{"formula": "the reaction WCl3* → WCl2* + Cl* on Si-terminated tetragonal WSi2(112)", "xc": "optB88-vdW//rev-vdW-DF2", "remark": "the same calculation in rev-vdW-DF2 missed its lab check", "activation barrier from the adsorbed reactant [eV]": 0.00}
{"formula": "dissociation of adsorbed MoCl₅ into adsorbed MoCl₄ and Cl on Mo-covered, Si-terminated tetragonal MoSi₂(112) (19.4 Mo nm⁻²)", "case": "surface cell area 1.24 nm²", "xc": "optB88-vdW//rev-vdW-DF2", "remark": "the same calculation in rev-vdW-DF2 missed its lab check on clean surfaces' barriers; the surface itself rearranges; the layer rearranges into a lower form than its reference; an adsorbed state may be short-lived; it may split as it lands; the saddle has no imaginary mode on a rigid slab; further bonds break past the saddle", "activation barrier from the adsorbed reactant [eV]": 0.28}
{"formula": "reaction Mo((CH3)3CN)* → Mo(CH3C(CH2)(CH3)N)* + H* on Mo(321)", "xc": "r2SCAN+rVV10//rev-vdW-DF2", "remark": "the same calculation in rev-vdW-DF2 missed its lab check", "activation barrier from the adsorbed reactant [eV]": 0.78}
{"formula": "bond scission of adsorbed NC(O)O that gives NCO* and O* on copper (111)", "xc": "optB88-vdW//rev-vdW-DF2", "remark": "the same calculation in rev-vdW-DF2 missed its lab check", "activation barrier from the adsorbed reactant [eV]": 0.25}
{"formula": "SiH₃CH₃(ads) → CH₃(ads) + SiH₃(ads) on ZrSi₂(021) (Si termination, axis order c < a < b)", "xc": "RPBE//rev-vdW-DF2", "remark": "the reactant is unbound in this method, so this means little", "activation barrier from the adsorbed reactant [eV]": 1.09}
{"formula": "surface decomposition of SiHCl₂* to SiCl₂* + H* on the Si termination of CoSi₂(111)", "xc": "rev-vdW-DF2", "remark": "this method missed its lab check", "activation barrier from the adsorbed reactant [eV]": 0.35}
{"formula": "loss of one H atom from adsorbed CNH to the Al/Rh-terminated RhAl(110) surface, leaving CN* and H*", "xc": "rev-vdW-DF2", "remark": "this method missed its lab check", "activation barrier from the adsorbed reactant [eV]": 0.94}
{"formula": "Mo(NH)Br₂(ad) → Mo(HBr)NBr(ad) step on the Mo/N termination of β-Mo₂N(001)", "xc": "rev-vdW-DF2", "remark": "this method missed its lab check", "activation barrier from the adsorbed reactant [eV]": 2.43}
{"formula": "reaction Ru(cyclo[C(CHCH3)CHCHCHCH])(dmpd)* → Ru(dmpd)* + cyclo[C(CHCH3)CHCHCHCH]* on Ru(10-11)", "case": "dmpd: 2,4-dimethylpentadienyl", "xc": "rev-vdW-DF2", "remark": "this method missed its lab check; close to its periodic image, so may depend on the cell's size; the barrier may be too low, as DFT didn't follow the whole path; the saddle is mainly another motion than the bond's breaking", "activation barrier from the adsorbed reactant [eV]": 0.37}
{"formula": "the reaction Sc(acac)3* → Sc(acac)2* + acac* on Al/Sc-terminated Al3Sc(111)", "case": "acac: acetylacetonate", "xc": "rev-vdW-DF2", "remark": "this method missed its lab check; DFT didn't follow the whole path", "activation barrier from the adsorbed reactant [eV]": 0.54, "energy of the transition state relative to the gas-phase reactant [eV]": -2.37}
{"formula": "reaction CH₃Cl* → CH₃* + Cl* on Ru/Si-terminated CsCl-type RuSi(110)", "xc": "rev-vdW-DF2", "remark": "this method missed its lab check", "activation barrier from the adsorbed reactant [eV]": 1.22, "energy of the transition state relative to the gas-phase reactant [eV]": 0.74}
{"formula": "reaction Co(cyclo[CCHCHCHCH])(CO)2* → Co(CO)2* + cyclo[CCHCHCHCH]* on Co/Si-terminated CoSi(100)", "xc": "optB88-vdW//rev-vdW-DF2", "remark": "the same calculation in rev-vdW-DF2 missed its lab check; the barrier may be far too high, as the path may not begin at the reactant's lowest pose; only an estimate, as no saddle converged", "activation barrier from the adsorbed reactant [eV]": 0.83}
{"formula": "reaction Ir(acac)(CO)2* → Ir(acac)(CO)* + CO* on Ir(111) precovered with 1.2 acac per nm²", "case": "1.61 nm² cell, acac: acetylacetonate", "xc": "rev-vdW-DF2", "remark": "this method missed its lab check on clean surfaces' barriers", "activation barrier from the adsorbed reactant [eV]": 0.53, "energy of the transition state relative to the gas-phase reactant [eV]": -2.21, "energy of the transition state less that on the clean surface, both relative to the gas [eV]": 0.35}
{"formula": "elementary step AlH₂(CH₃)* → AlH₂* + CH₃* on NiAl(110) with mixed Al/Ni termination", "xc": "optB88-vdW//rev-vdW-DF2", "remark": "the same calculation in rev-vdW-DF2 missed its lab check", "activation barrier from the adsorbed reactant [eV]": 0.85, "energy of the transition state relative to the gas-phase reactant [eV]": -1.22}
{"formula": "ring opening of adsorbed cyclo[C(CHC)CHCHCHCH] to CHCHC(CHC)CHCH* on Ni(111)", "xc": "r2SCAN+rVV10//rev-vdW-DF2", "remark": "the same calculation in rev-vdW-DF2 missed its lab check", "activation barrier from the adsorbed reactant [eV]": 1.05}
{"formula": "the reaction SiH2CH3* → SiHCH3* + H* on Si-terminated PtSi(011) (axes b < a < c)", "xc": "rev-vdW-DF2", "remark": "this method missed its lab check", "activation barrier from the adsorbed reactant [eV]": 0.65}